Computed values

We ran SevenNet-l3i5 (machine-learned potential) on ReTaAs3 (Cm, #8) and found that its G_VRH is 35.15 GPa and its aggregate Young's modulus Y (VRH) is 95.63 GPa.